DFT results

When Sn at the W Σ3 (111) symmetric tilt GB with [11̄0] tilt axis (bcc) (one solute atom per 0.70 nm²) is calculated with PBEsol (remark: the same calculation in r2SCAN missed its lab check), the segregation energy at the preferred site with respect to the substitutional position in bulk W (negative = exothermic) is -1.51 eV.